Computed values

crystal  space group  system  theory  unit cell dimension a [Å]  cell length b [Å]  unit-cell parameter c [Å]  average distance from the impurity site to the 6 nearest atoms [Å]  atomic volume change ΔΩ/Ω0 [%]
Sc4Sb3Te  Cmmm  Hf substituting for Sc (next to 5 Sb and 1 Te), 1 in 16  r2SCAN meta-GGA  8.308  11.76  4.154  2.923  -0.337